DFT results

Q: What does HISS give for AgW₇ (0 1 0) (Cmmm, orthorhombic) (thickness t = 8.9 Å) (remark: doubtful: it includes the strain energy of another functional's geometry)?
A: The surface energy is 3.45 J/m2.

Task: estimate the optB88-vdW result for the (10-11) surface of RhPt2Al4 (R-3m) (10.8 Å film).
Answer: density of states within about 0.2 eV of the Fermi level 0.183 states/eV per atom